Computed values

We ran MACE-MPA-0+D3(BJ) (machine-learned potential) on AlInO₃ (R32) and found that its bulk modulus is 194 GPa. We ran PBE+U on Cr₄B₆O₁₅ (P1) and found that its highest spin moment of any atom is 2.920 μB.